DFT results

| crystal | space group | case | functional | volume [Å³ per atom] |
|---|---|---|---|---|
| intermetallic Pd4Ag2ZnHg | P4/mmm, No. 123 | superlattice period 1 + 1 | GGA-PBEsol | 15.5 |
| intermetallic TiCrMn | I4mm, No. 107 | - | SCAN | 12.4 |
| intermetallic CdTiGa2 | P4/mmm, No. 123 | - | LDA | 15.9 |
| Ag4InGa | Amm2 | 1 + 1 superlattice | HSEsol | 17.4 |
| ordered Cd0.5Hg0.5Te | P3m1, No. 156 | superlattice period 2 + 2 | GGA-PBEsol | 34.5 |
| CMo2 | P-3m1, No. 164 | - | PET-MAD-S 1.6 (machine-learned potential) | 12.6 |
| intermetallic PdAg2Au2 | Pmmn, No. 59 | superlattice period 2 + 2 | r²SCAN | 16.8 |
| RuPtCoNi2Al3 | R3m, No. 160 | superlattice period 1 + 1 | MACE-MPA-0 (machine-learned potential) | 12.9 |